When vacant O site near the boundary between non-crystalline HfO2 and non-crystalline In3GaZn2O8 (site in the amorphous In3GaZn2O8 film, 0.7 Å off interface 2, bonds to 1 hafnium and 3 indium) is calculated with HSE06 (remark: one site in one model; one charge is only metastable; the glass itself may hold the carrier; not converged with the cell's size; a lower structure may be missing; this method missed its lab check; includes rebonding), the ΔQ between the relaxed geometries of charge states +2 and 0 is 15.1 amu^½ Å. We ran HISS on a substitutional Ge impurity at the Si site complexed with a vacancy on the N sublattice in β-silicon nitride (N site type: 3 × Si at mean 1.74 Å, spin polarization 0 μB at q = -1 and 1 μB at q = -2, metastable minimum used for q = -1) and found that its mass-weighted atomic displacement between the relaxed -1 and -2 charge states is 1.96 amu^½ Å and its maximum atomic displacement between charge states -1 and -2 is 0.21 Å.